Simulation summary

compound; symmetry; system; method; result
RuNbO4; P21/c; -; DFT (r2SCAN); "density of states within about 0.4 eV of the Fermi level 0.226 states/eV per atom; energy relative to the Cmmm structure -47.81 meV/atom"
Ta10Ge3Si3; Fmm2; -; DFT (r2SCAN); density of states within about 0.4 eV of the Fermi level 0.349 states/eV per atom
V2TiHfO8; C222; -; DFT (PBEsol); "density of states within about 0.4 eV of the Fermi level 0.430 states/eV per atom; spin polarisation near the Fermi level 89.24 %; largest spin moment on one atom 0.956 μB"
Cu2TiHfGe2; Cmcm; -; DFT (r2SCAN); density of states within about 0.4 eV of the Fermi level 0.339 states/eV per atom
LiTi8O13; R-3; at 2 GPa; DFT (PBEsol); density of states within about 0.4 eV of the Fermi level 0.291 states/eV per atom
WNbS2Se2; P3m1; -; rev-vdW-DF2; density of states within about 0.4 eV of the Fermi level 0.426 states/eV per atom
Pb4Sn4C5Ge3; P3m1; -; rev-vdW-DF2; density of states within about 0.4 eV of the Fermi level 0.312 states/eV per atom
NbTiSi4; Pmma; -3% isotropic strain within the (001) plane; DFT (PBEsol); "density of states within about 0.4 eV of the Fermi level 0.346 states/eV per atom; energy relative to the unstrained cell 33.17 meV/atom; mean in-plane stress, positive in tension -12.85 GPa"